We ran r2SCAN+rVV10 on the band of the N-H stretch of hydrogen-bonded NH bonded to three Al (one mode per cell) at the reacting site after the step N-H* + Hf(NEtMe)4 → N-Hf(NEtMe)3* + HNEtMe on AlN(10-10), with one NH2 on each top Al and one H on each top N (0.9 nm² cell) (remark: noisy force constants; the product may have lower forms) and found that its Cartesian force constant of the bonded pair projected onto the bond axis is 34.1 eV/Å².